Simulation summary

Co solute at the Σ5(210)[001] STGB in bcc Nb, replacing Nb at the most compressed boundary site, coverage of one solute atom per 0.98 nm²
functional: r2SCAN
remark: this method missed its lab check; the two sides sheared, so it depends on the coverage
solute segregation energy, referenced to a substitutional site in bulk Nb (negative values favour segregation): -0.42 eV